Simulation summary

Task: estimate the CCSD(T)//PBE0-D3(BJ) result for the gas-phase reaction Hf(NMe2)4 → HfH(NMe2)3 + MeN=CH2 (remark: not checked against measurements; the saddle lies below the separated products).
Answer: ΔH‡_298K for a single step 173.1 kJ/mol